According to r²SCAN with HSE06's shift, a-Sb₀.₄₁Te₀.₃₅As₀.₂₄ (remark: a learned potential made the glass) has a refractive index at 1550 nm of 5.336. According to r2SCAN, amorphous Co₀.₆₈Al₀.₁₆P₀.₁₆ alloy (remark: a learned potential made the glass) has a density of 7.249 g/cm³, a mean coordination of 12.1, a mean bond length of 2.513 Å and a formation energy of -0.181 eV/atom. According to r2SCAN, a-Ta₀.₅₅Nb₀.₄₅Ox (remark: a learned potential made the glass) has a static dielectric constant of 20.3. According to a learned potential, a-Se₀.₅₆Ge₀.₁₈Si₀.₁₅As₀.₁₁ has a density of 3.846 g/cm³, a number density of 33.21 atoms/nm³ and a mean coordination of 2.767.